At the LAK on r2SCAN geometries level, α-Ga2O3 in space group R-3c with H on 1.04% of its O sites, N(H) = 6.5×10²⁰ cm⁻³ (neutral dopants in a periodic supercell, undoped r2SCAN lattice parameters, without SOC) (remark: not checked against measurements; the Fermi level is uncertain) shows an EF − EC of 0.786 eV.
According to TASK on r2SCAN geometries, rutile GeO2 (P42/mnm) with Cl on 1.04% of the O sites (7.5×10²⁰ cm⁻³) (periodic array of neutral dopants, at the undoped r2SCAN lattice, no spin-orbit coupling) (remark: not checked against measurements) has an εF − εc for the undoped host with a jellium background at matched electron concentration of 0.836 eV.
According to HSE06 on r2SCAN geometries, BP (F-43m) at 3.12% S occupancy of the P site (1.3×10²¹ S atoms per cm³) (neutral dopants in a periodic supercell, undoped r2SCAN lattice parameters, without SOC) (remark: not checked against measurements) has an εF − εc for the undoped host with a jellium background at matched electron concentration of 0.312 eV.
At the TASK on r2SCAN geometries level, Se-substituted BAs (F-43m, 1.56% Se occupancy on the As site, 5.7×10²⁰ cm⁻³) (neutral dopants in a periodic supercell, undoped r2SCAN lattice parameters, without SOC) (remark: not checked against measurements) shows an EF relative to the CB edge (undoped host, rigid bands, equal number of added electrons) of 0.205 eV and a g(EF) of the undoped host in the rigid-band model at equal electron concentration of 4.4e+21 per eV per cm³.
At the r2SCAN level, V-substituted InGaZnO4 (R3m, 11.1% of the Zn sublattice, 1.4×10²¹ cm⁻³) (host crystal with unmixed Ga and Zn layers at its undoped r2SCAN lattice constants, regularly spaced neutral dopants, without spin-orbit effects) (remark: not checked against measurements) shows an εF − εc for the undoped host with a jellium background at matched electron concentration of 1.344 eV.
According to LAK on r2SCAN geometries, cubic BN (F-43m) with Si on 6.25% of the B sites (5.3×10²¹ cm⁻³) (periodic array of neutral dopants, at the undoped r2SCAN lattice, no spin-orbit coupling) (remark: not checked against measurements) has an εF − εc for the undoped host with a jellium background at matched electron concentration of 1.112 eV.
According to HSE06 on r2SCAN geometries, Ta-substituted InGaZnO4 (R3m, 11.1% of the Ga sublattice, 1.4×10²¹ cm⁻³) (ordered uncharged dopants of point symmetry m, crystal with separate gallium and zinc layers, r2SCAN-optimized lattice of the undoped material, spin-orbit effects ignored) (remark: not checked against measurements; another form is close in energy, and other methods may prefer it) has an EF − EC of 1.914 eV.
According to TASK on r2SCAN geometries, rutile GeO2 (P42/mnm) doped with Cl on 2.08% of the O sites (1.5×10²¹ cm⁻³) (neutral dopants in a periodic supercell, undoped r2SCAN lattice parameters, without SOC) (remark: not checked against measurements) has an εF − εc for the undoped host with a jellium background at matched electron concentration of 1.218 eV.
At the LAK on r2SCAN geometries level, hexagonal wurtzite-phase CdS, space group P6₃mc (No. 186), with I on 6.25% of the S sites (1.2×10^21 cm^-3) (regular array of uncharged dopant atoms, r2SCAN+rVV10-optimized cell of the undoped host, spin-orbit effects omitted) (remark: not checked against measurements) shows an EF − EC of 1.249 eV.
At the TASK on r2SCAN geometries level, Zn2SnO4 (P4122) with 6.25% of the Zn sites occupied by Hf (1.5×10²¹ cm⁻³) (periodically repeated neutral dopants, site with 6 O neighbors and point symmetry 2, r2SCAN lattice constants of the pristine host, no SOC) (remark: not checked against measurements; another form is close in energy, and other methods may prefer it) shows an EF relative to the CB edge (undoped host, rigid bands, equal number of added electrons) of 1.801 eV and a g(EF) of the undoped host in the rigid-band model at equal electron concentration of 3.8e+21 per eV per cm³.
At the TASK on r2SCAN geometries level, anatase TiO2 (I41/amd) with H on 0.781% of the O sites (4.6×10²⁰ cm⁻³) (periodic array of neutral dopants, at the undoped r2SCAN lattice, no spin-orbit coupling) (remark: not checked against measurements) shows an εF − εc for the undoped host with a jellium background at matched electron concentration of 0.201 eV.
According to LAK on r2SCAN geometries, R3m-structured InGaZnO4 with 4.9×10²⁰ Hf atoms per cubic centimeter in place of 4% of its In atoms (Ga–Zn layer-segregated crystal, periodically repeated neutral dopant, fixed undoped r2SCAN cell, 3m-symmetric site, no spin–orbit coupling) (remark: not checked against measurements; another form is close in energy, and other methods may prefer it) has an EF − EC of 0.750 eV.
According to r2SCAN, wurtzite-phase CdSe (P6_3mc) with an Br concentration of 2.4×10²⁰ cm⁻³ (1.39% of the Se sites) (regular array of uncharged dopant atoms, r2SCAN+rVV10-optimized cell of the undoped host, spin-orbit effects omitted) (remark: not checked against measurements) has an EF relative to the CB edge (undoped host, rigid bands, equal number of added electrons) of 0.813 eV and a g(EF) of the undoped host in the rigid-band model at equal electron concentration of 6.7e+20 per eV per cm³.
According to r2SCAN on r2SCAN+rVV10 geometries, HfS2:Br (space group P-3m1) with Br substituting 5.56% of S, [Br_S] = 1.7×10²¹ cm⁻³ (layered bulk, neutral dopants in a periodic supercell, undoped r2SCAN+rVV10 lattice parameters, without SOC) (remark: not checked against measurements) has an EF relative to the CB edge (undoped host, rigid bands, equal number of added electrons) of 0.186 eV and a g(EF) of the undoped host in the rigid-band model at equal electron concentration of 1.6e+22 per eV per cm³.
According to r2SCAN, GaN (space group P63mc) doped with 2.7×10²¹ cm⁻³ Ti (6.25% of the Ga sublattice) (neutral dopant array, unrelaxed cell (undoped r2SCAN lattice), site symmetry m, SOC off) (remark: not checked against measurements; another form is close in energy, and other methods may prefer it; dopant states pin the Fermi level, so the carrier count is an estimate) has an EF relative to the CB edge (undoped host, rigid bands, equal number of added electrons) of 0.644 eV and a g(EF) of the undoped host in the rigid-band model at equal electron concentration of 8e+20 per eV per cm³.
According to LAK on r2SCAN geometries, S_N-doped cubic BN (F-43m) at 3.12% N-site occupancy (2.7×10^21 cm^-3) (neutral dopants in a periodic supercell, undoped r2SCAN lattice parameters, without SOC) (remark: not checked against measurements) has an EF relative to the CB edge (undoped host, rigid bands, equal number of added electrons) of 0.721 eV and a g(EF) of the undoped host in the rigid-band model at equal electron concentration of 6e+21 per eV per cm³.
At the LAK on r2SCAN geometries level, ZnO (P63mc) with Bi on 2.78% of the Zn sites (1.2×10²¹ cm⁻³) (periodic array of neutral dopants, at the undoped r2SCAN lattice, no spin-orbit coupling) (remark: not checked against measurements) shows an EF − EC of 0.894 eV.
According to LAK on r2SCAN geometries, MgZnO2 (Pmc21) with Ta replacing 6.25% of the Mg atoms, i.e. 1.3×10²¹ Ta atoms per cm³ (ordered alloy, periodic array of neutral dopants, at the undoped r2SCAN lattice, site symmetry 1, no spin-orbit coupling) (remark: not checked against measurements; another form is close in energy, and other methods may prefer it) has an εF − εc for the undoped host with a jellium background at matched electron concentration of 1.086 eV.
At the TASK on r2SCAN geometries level, InGaZnO4 (R3m) with B on 25% of the Zn sites (3.1×10²¹ cm⁻³) (crystal with Ga and Zn in separate layers, periodic array of neutral dopants, at the undoped r2SCAN lattice, site symmetry m, no spin-orbit coupling) (remark: not checked against measurements; the host is distorted throughout the cell; another form is close in energy, and other methods may prefer it) shows an EF − EC of 1.831 eV.
At the TASK on r2SCAN geometries level, ZnSe (F-43m) at 6.25% Br occupancy of the Se site (1.4×10²¹ Br atoms per cm³) (neutral dopants in a periodic supercell, undoped r2SCAN lattice parameters, without SOC) (remark: not checked against measurements) shows an EF relative to the CB edge (undoped host, rigid bands, equal number of added electrons) of 1.207 eV and a g(EF) of the undoped host in the rigid-band model at equal electron concentration of 6.3e+21 per eV per cm³.
At the r2SCAN level, GaSb (F-43m) with Te on 1.56% of the Sb sites (2.7×10²⁰ cm⁻³) (periodic array of neutral dopants, at the undoped r2SCAN+rVV10 lattice, no spin-orbit coupling) (remark: not checked against measurements; the sampled k-points may miss some valleys) shows an EF − EC of 0.445 eV.
According to LAK on r2SCAN geometries, β-Ga2O3 (space group C2/m) doped with 3.2×10²¹ cm⁻³ Ta (8.33% substitution on the Ga sublattice) (periodically repeated neutral dopants, site with 6 O neighbors and point symmetry m, r2SCAN lattice constants of the pristine host, no SOC) (remark: not checked against measurements; dopant states pin the Fermi level, so the carrier count is an estimate) has an EF relative to the CB edge (undoped host, rigid bands, equal number of added electrons) of 1.491 eV and a g(EF) of the undoped host in the rigid-band model at equal electron concentration of 2.7e+21 per eV per cm³.
According to r2SCAN, ZnSe (F-43m) with I on 3.12% of the Se sites (6.9×10²⁰ cm⁻³) (periodic array of neutral dopants, at the undoped r2SCAN lattice, no spin-orbit coupling) (remark: not checked against measurements) has an EF relative to the CB edge (undoped host, rigid bands, equal number of added electrons) of 1.164 eV and a g(EF) of the undoped host in the rigid-band model at equal electron concentration of 1.9e+21 per eV per cm³.
According to TASK on r2SCAN geometries, MgZnO2 (Pmc2₁) with Si replacing 3.12% of the Zn atoms, a dopant density of 6.6×10²⁰ cm⁻³ (non-SOC calculation, ordered alloy host at its undoped r2SCAN lattice constants, periodic neutral impurity array) (remark: not checked against measurements) has an EF relative to the CB edge (undoped host, rigid bands, equal number of added electrons) of 1.021 eV and a g(EF) of the undoped host in the rigid-band model at equal electron concentration of 2.3e+21 per eV per cm³.